When W3TiC4 [#166] is calculated with r2SCAN, the shear modulus is 265 GPa and the Young modulus is 639 GPa.
When Fe2Ni11O14 [#2] is calculated with r²SCAN+U, the shear modulus is 100 GPa and the Young modulus is 256 GPa.
When Zr2SiPSe2 [#115] is calculated with r2SCAN, the shear modulus is 35 GPa and the Young modulus is 84 GPa.
When VBO4 [#141] is calculated with r2SCAN, the shear modulus is 180 GPa and the Young modulus is 445 GPa.
We ran r2SCAN on Mo5Nb7In4O24 [#11] and found that its shear modulus is 39 GPa and its Young modulus is 102 GPa.
When Nb2Hf4KN9 [#10] is calculated with r2SCAN, the shear modulus is 90 GPa and the Young modulus is 225 GPa.
We ran r2SCAN on Zr5Sc2O13 [#146] and found that its shear modulus is 100 GPa and its Young modulus is 259 GPa.
When (NH4)3NaSn4F12 [P1] is calculated with r2SCAN, the shear modulus is 8 GPa and the Young modulus is 20 GPa.
We ran r2SCAN on FeVB6 [#31] and found that its shear modulus is 223 GPa and its Young modulus is 530 GPa.
We ran r2SCAN on lanthanum monoiodide [#187] and found that its shear modulus is 27 GPa and its Young modulus is 67 GPa.
We ran r2SCAN on AlHg2Ti4N2 [#160] and found that its shear modulus is 78 GPa and its Young modulus is 197 GPa.
When PdLaNH2 [#123] is calculated with r2SCAN, the shear modulus is 70 GPa and the Young modulus is 180 GPa.
We ran r2SCAN on BeHgF4 [#63] and found that its shear modulus is 18 GPa and its Young modulus is 49 GPa.
We ran r2SCAN on Ni6CoN [#148] and found that its shear modulus is 74 GPa and its Young modulus is 198 GPa.
When Mo2ZnO4 [#3] is calculated with r²SCAN+U, the shear modulus is 43 GPa and the Young modulus is 115 GPa.
We ran r2SCAN on ordered Hf0.5Zr0.5IrSb [#115] and found that its shear modulus is 77.5 GPa and its Young modulus is 201 GPa.